{"formula": "MoS2", "sg": "P63/mmc", "case": "V on Mo's site", "xc": "the study of a defect (r2SCAN+rVV10, against HSE06's band edges)", "E_form (mid-gap Fermi level, growth conditions favoring the defect) [eV]": -0.26}
{"formula": "Rh2Ho5O12", "sg": "C2/m", "xc": "HSE06", "remark": "4f levels left out", "calculated minimum direct band gap [eV]": 0.85}
{"formula": "Ag3SbSe3", "sg": "R3c", "case": "(11-20) face", "xc": "r2SCAN", "Ead (intact H2, r2SCAN) [eV]": -0.08}
{"formula": "PtLa4O8", "sg": "C2/m", "xc": "r2SCAN+U+rVV10", "G-modulus [GPa]": 43, "E-modulus [GPa]": 117}
{"formula": "RuTmSi", "sg": "Pnma", "xc": "r2SCAN", "volume [Å³ per atom]": 17.2}
{"formula": "Y5Ge2Sb2", "sg": "Cmce", "xc": "r2SCAN", "G-modulus [GPa]": 38, "E-modulus [GPa]": 96}
{"formula": "SnZrO4", "sg": "Cmmm", "xc": "HSE06", "calculated bandgap [eV]": 3.94}
{"formula": "VSn7Zn8Ag16Te8S24", "sg": "Cm", "xc": "r2SCAN+rVV10", "ΔHf [eV/atom]": -0.41}
{"formula": "AlGaTe3", "sg": "Cc", "xc": "HSE06", "calculated minimum direct band gap [eV]": 1.83}
{"formula": "tetragonal InLiO2", "xc": "r2SCAN+rVV10", "volume [Å³ per atom]": 10.7}
{"formula": "Al2Nb3N", "sg": "P4132", "case": "(211) face", "xc": "r2SCAN", "workfunction [eV]": 3.71}
{"formula": "W2Ag2O7", "sg": "P-1", "xc": "r2SCAN", "ρ_calc [g/cm³]": 7.68, "energy above the convex hull of competing phases [meV atom⁻¹]": -7, "cohesive energy per atom [eV/atom]": 5.52}
{"formula": "Nb8AuCa7F48", "sg": "P-1", "xc": "HSE06", "calculated bandgap [eV]": 0.00}
{"formula": "matlockite-type BiOBr", "case": "start: r²SCAN", "xc": "G0W0 from r2SCAN", "lowest direct Eg^QP (G0W0 from r2SCAN) [eV]": 3.91, "offset of the smallest direct gap above the band gap in G0W0 starting from r2SCAN [eV]": 0.37, "expt.": "smallest direct gap = 3.0 eV (293 K, optical absorption)"}
{"formula": "Zr3CaO", "sg": "Cmcm", "xc": "r2SCAN", "ρ_calc [g/cm³]": 5.26, "energy above the convex hull of competing phases [meV atom⁻¹]": 331, "cohesive energy per atom [eV/atom]": 5.36, "density of states at the Fermi energy [per eV per atom]": 0.57}
{"formula": "La16InGa15O48", "sg": "R-3", "xc": "HSE06", "calculated energy gap including spin-orbit interaction [eV]": 5.43, "ρ_calc [g/cm³]": 7.25, "energy above the convex hull of competing phases [meV atom⁻¹]": 30}
{"formula": "HfAu3", "sg": "Pmmn", "xc": "r2SCAN+rVV10", "bulk modulus B [GPa]": 178}
{"formula": "CrTa11N12", "sg": "C2", "xc": "r2SCAN", "G-modulus [GPa]": 236, "E-modulus [GPa]": 576}
{"formula": "defect chalcopyrite Ga2CdTe4", "xc": "the study of doping limits (r2SCAN+rVV10, against HSE06's band edges)", "VBM-referenced Fermi energy at the hole-doping limit [eV]": 0.32, "n-type doping limit below the conduction band minimum [eV]": 0.63, "lower of the n-type and p-type doping limits [eV]": 0.32}
{"formula": "PbAg2TeS2", "sg": "Imm2", "case": "(110) face", "xc": "r2SCAN+rVV10", "remark": "perhaps lowered by a distortion", "surface energy γ [J/m²]": 0.31}
{"formula": "Mn3TaHf2", "sg": "P4/mmm", "case": "spin polarisation off", "xc": "r2SCAN", "ΔHf [eV/atom]": 0.01}
{"formula": "Be2ZnS3", "sg": "Cmc21", "xc": "HSE06", "calculated minimum direct band gap [eV]": 4.90}
{"formula": "PrSF", "sg": "P4/nmm", "xc": "DD-RSH-CAM", "remark": "4f levels left out", "calculated Eg^dir − Eg (DD-RSH-CAM) [eV]": 0.00}
{"formula": "Ni2GeSi", "sg": "P21/m", "case": "Co at an interstitial site", "xc": "r2SCAN", "remark": "with one Ni atom pushed out of its site", "volume occupied by a single inserted Co atom [Å^3]": 12.0}
{"formula": "FeHf48Mg15N16", "sg": "Fmm2", "xc": "r2SCAN", "bulk modulus B [GPa]": 124}
{"formula": "LaCuW2O8", "sg": "P-1", "xc": "HSE06", "calculated minimum direct band gap [eV]": 2.70}
{"formula": "olivine-type Mg2SiS4", "xc": "GW (G0W0 from r2SCAN)", "calculated bandgap [eV]": 4.94}
{"formula": "Tc5Si3", "sg": "I4/mcm", "case": "(101) face", "xc": "r2SCAN", "workfunction [eV]": 4.83}
{"formula": "Li3SrP2", "sg": "C2/m", "xc": "r2SCAN", "volume [Å³ per atom]": 18.3}
{"formula": "TiIn31O32", "sg": "I4mm", "xc": "r2SCAN", "bulk modulus B [GPa]": 91}
{"formula": "In2TeS4", "sg": "P42/mcm", "case": "(001) surface", "xc": "r2SCAN", "surface energy γ [J/m²]": 0.22}
{"formula": "Zr3N4", "sg": "C2/m", "case": "(101) face", "xc": "r2SCAN", "surface energy γ [J/m²]": 1.29}